Simulation summary

CoCu (P63/mmc, #194) / r2SCAN meta-GGA / density of states within about 0.2 eV of the Fermi level 0.518 states/eV per atom / mean Fermi velocity 5.107 10⁵ m/s / spin polarisation near the Fermi level -46.59 % / largest spin moment on one atom 1.892 μB
BaAl2Si2 (Pnma, #62), under biaxial strain of -2.25% in the (001) plane / DFT-LDA / density of states within about 0.4 eV of the Fermi level 0.158 states/eV per atom